First-principles data

When an unsupported 8-cation-layer Hf0.5Zr0.5O2 (100) slab cleaved from the tetragonal P42/nmc phase (3.6 x 3.6 x 5.2 Å reference cell for hkl, interleaved Hf and Zr planes, top and bottom surfaces each with 3 NH3 adsorbed per 37 Å² cell) is calculated with one-shot HSE06 on r2SCAN+rVV10 orbitals and geometries (remark: not checked against measurements), the E_surf (mean of both faces, relative to the crystal and free NH3 at 0 K) is 0.3 J m-2, the ΔE vs. bulk m-phase (P21/c) and free NH3 at 0 K is 226.3 meV per cation and the parent bulk phase energy with the monoclinic (P21/c) bulk set to zero is 125.5 meV per cation.

We ran r2SCAN+rVV10 on titanium-doped HfO2 in the polar Pca2_1 phase, Ti on 6.25% of cation sites (Hf30Ti2O64 SQS (one configuration), (001) film strained biaxially by +1%, collective polarization reversal, anions crossing the cation planes, Pbcm-mediated) and found that its volume per cation site (TS) is 32.36 Å³ and its calculated band gap E_g (at the transition state) is 3.4 eV.

We ran r2SCAN+rVV10//rev-vdW-DF2 on Si3H8* + I* → SiH3SiH2SiH2* + HI* at the Si-terminated (110) facet of Mo3Si with 5.9 I per nm² already preadsorbed (1.35 nm² of surface per periodic cell) (remark: the same calculation in rev-vdW-DF2 missed its lab check on clean surfaces' barriers; the layer rearranges into a higher form than its reference, and a lower one may exist) and found that its E_a,rev (from separately adsorbed products) is 1.64 eV.

When the aqueous cleavage of the Ge-H bond of GeH(SiH3)2-H (a cluster model of SiGe) by OH⁻ with N(CH3)4⁺ (3 further explicit waters, etchant at 1 mol/L, its parts already together, direct path with no adduct) is calculated with ωB97M-V/SMD//B3LYP-D4 (remark: this method missed its lab check; rough, as its top isn't a saddle; ωB97M-V's barriers for Ge and SiGe are far above those from measured etch rates), the gas-phase electronic contribution to the activation free energy at 25 °C is 82.0 kJ/mol, the solvation part of ΔG_act (continuum model, T = 25 °C) is -3.3 kJ/mol, the vibrational zero-point term in the activation Gibbs energy at T = 25 °C is -3.1 kJ/mol, the thermal enthalpy term ΔH‡_therm of the Gibbs energy of activation at 25 °C is 3.4 kJ/mol and the −TΔS contribution to ΔG‡ at 25 °C is 45.5 kJ/mol.

When the reaction Si2H6(g) → SiH3* + SiH3* (dissociative adsorption; SiH3 goes to the Al adatom and SiH3 to the Al rest atom) at an adatom and the nearest rest atom (bare Al and bare Al) on clean AlN(0001)-2×2 with Al adatoms (1.00 nm² cell) is calculated with rev-vdW-DF2//r2SCAN+rVV10 (remark: not checked against measurements), the energy of adsorption of the unreacted species (exothermic taken as negative) is -0.84 eV.

When a Hf atom (bonded to 6 O at 2.01 to 2.78 Å, 1 F at 2.14 Å and 1 N at 2.73 Å; bonded to the added F; 2.8 Å into the amorphous HfO2 from the electrode's outer plane) at F on O's site (2.0 Å into the amorphous HfO2 from the electrode's outer plane) in a stack of amorphous HfO2 between TiN(001) electrodes is calculated with LAK ΔSCF on r2SCAN geometries (remark: atoms' shifts narrowly missed their lab check; one small model of the interface; the stack has a lower, rebuilt form; a final state screened by an electron from the metal, up to 1 eV under the poorly screened one; the oxide's binding energies are probably too high), the Hf 4f core-level shift relative to the free HfF4 molecule (solid BE from E_F, molecular BE from E_vac) is -7.51 eV.

When As_{Ga} in monoclinic Ga2O3 (charge +1, spin 1/2, on the Ga site with 4 O at a mean 1.84 Å, about Cs symmetry, nucleus: O with 1 As at 1.77 Å and 2 Ga at 1.90 to 2.11 Å, 1.77 Å from the atom with the most spin, mean of 2 alike) is calculated with HSE06 (remark: this charge is never the stable one), the oxygen-17 hyperfine interaction tensor eigenvalue closest to zero is -41.2 MHz, the ¹⁷O A-tensor eigenvalue of intermediate magnitude is -42.2 MHz, the principal component of A(¹⁷O) with the largest absolute value is -71.4 MHz and the A_iso^core(¹⁷O) is 6.50 MHz.

We ran r2SCAN on polar Pca2₁ ZrO2 with cation-site Al and anion-site H fractions of 6.25% and 3.12% respectively (stress-free, one Zr30Al2O62H2 SQS, monodomain, 1 = long axis, 3 = polarization direction with fluorite as the nonpolar reference) (remark: not checked against measurements) and found that its C44 is 84 GPa, its C55 is 67 GPa and its C66 is 106 GPa.

When Ta4N3 in I4/mmm (vacancy-ordered rock-salt structure) is calculated with r2SCAN, the K_0 is 324 GPa.

When an In atom (with a share of the trapped electrons; neighbours O at 2.13, 2.13 and 2.18 Å; nearest metal Ga at 2.60 Å; 2.73 Å from the defect) at interstitial H (charge -1; as a hydroxyl; nearest metals In at 2.7 Å, In at 2.7 Å, In at 2.7 Å, In at 2.8 Å and Ga at 3.1 Å) in In-Ga-Zn oxide (amorphous, 3:1:1 metal atomic ratio) is calculated with r2SCAN (remark: such values missed their lab check, which had only other elements; a learned potential made the glass; metals trap two of the electrons, and in HSE06 such forms are almost never as stable as charge +1; includes a lasting rearrangement of the glass), the ¹¹⁵In nuclear quadrupole coupling constant (C_Q) is -416 MHz and the quadrupolar asymmetry parameter η_Q is 0.25.

We ran PBEsol on S diffusion within the Σ5 symmetric tilt grain boundary with (210) boundary plane and [001] tilt axis in fcc Ir (remark: the same calculation in r2SCAN missed its lab check) and found that its activation energy Q for diffusion parallel to [001], incl. any defect formation is 1.64 eV, its activation energy Q for diffusion parallel to [1-20], incl. any defect formation is 2.12 eV, its minimum activation energy over directions, referenced to bulk diffusion is -1.38 eV and its activation energy in the easiest direction minus the bulk value, plus the segregation energy is -3.26 eV.

When an ordered monolayer of the carboxylic acid C7H5F9O2 (R-COOH → RCOO* + ½ H2, R = 1H,1H,2H,2H-perfluorohexyl) on bare NiAl(110) (2.89 molecules per nm², 1 per cell) is calculated with rev-vdW-DF2 (remark: this kind of calculation missed its lab check), the d_SAM (top uncoated-surface atom to top adsorbate atom, excl. H) is 8.9 Å.

We ran r2SCAN on r2SCAN+rVV10 geometries on an F atom (in F4Mo; bonded to Mo; F-Mo 1.82 Å) of reacted MoF6 (split into F3Mo (on N) and 3 × F (on Si)) on clean (0001) surface of β-Si3N4 (adsorbed at an areal density of 0.67/nm²) (remark: the surface is metastable, as it has a lower form; other products may be lower) and found that its atoms-in-molecules (AIM) charge on F in the ground state is -0.54 e.

We ran r2SCAN+rVV10//rev-vdW-DF2 on SiHCl3 adsorbed on Si-terminated MnP-type RhSi(011) (axes b < a < c) precovered with 7.6 Cl per nm² (1.58 nm² of surface per periodic cell) (remark: the same calculation in rev-vdW-DF2 missed its lab check on clean surfaces) and found that its binding energy to the surface (negative if bound) is -0.35 eV.

We ran HSE06 on r2SCAN geometries on an In atom (neighbours O at 2.03, 2.12, 2.27, 2.34 and 2.53 Å; H at 1.80 Å; nearest metal Ga at 3.08 Å; 1.8 Å from the defect) at an O vacancy with one H 3.5 Å away (charge -1; as H on metal; the missing O was bonded to 2 In and 1 Zn; the metals nearest to the vacant site are In at 1.6 Å, Zn at 1.7 Å, Zn at 1.8 Å, In at 3.6 Å and Zn at 4.0 Å) in In-Ga-Zn oxide (amorphous, 2:1:2 metal atomic ratio) (remark: such values missed their lab check, which had only other elements; a learned potential made the glass; metals trap two of the electrons, and in HSE06 such forms are almost never as stable as charge +1) and found that its ¹¹⁵In nuclear quadrupole coupling constant (C_Q) is -388 MHz and its quadrupolar asymmetry parameter η_Q is 0.29.

When gaseous Mo(iPrCp)H (name: hydrido(isopropylcyclopentadienyl)molybdenum) is calculated with G0W0@ωB97X-D3(BJ)//ωB97X-D3(BJ) (remark: not checked against measurements; a ground state's spin is unsure), the binding energy of occupied level 7 counted down from the HOMO, degenerate levels counted once is 9.7 eV, the binding energy of occupied level 8 counted down from the HOMO, degenerate levels counted once is 9.8 eV, the binding energy of occupied level 9 counted down from the HOMO, degenerate levels counted once is 10.0 eV, the binding energy of occupied level 10 counted down from the HOMO, degenerate levels counted once is 12.1 eV, the binding energy of occupied level 11 counted down from the HOMO, degenerate levels counted once is 12.2 eV and the binding energy of occupied level 12 counted down from the HOMO, degenerate levels counted once is 12.5 eV.